First-principles data

- orthorhombic Au2BaZn5 [Immm, no. 71]: r2SCAN meta-GGA plasma energy 5.37 eV, √⟨v_F²⟩ 7.31 ×10⁵ m/s, resistivity–mean free path product (ρλ) 13.3 ×10⁻¹⁶ Ω m², smallest principal plasma frequency 4.74 eV, highest plasma frequency ω_p in any direction 6.00 eV, ρλ product along the best axis 10.4 ×10⁻¹⁶ Ω m²
- orthorhombic AgGa2La [Pnma, no. 62]: r2SCAN meta-GGA plasma energy 1.24 eV, √⟨v_F²⟩ 3.67 ×10⁵ m/s, resistivity–mean free path product (ρλ) 123 ×10⁻¹⁶ Ω m², smallest principal plasma frequency 0.99 eV, highest plasma frequency ω_p in any direction 1.40 eV, ρλ product along the best axis 98.7 ×10⁻¹⁶ Ω m²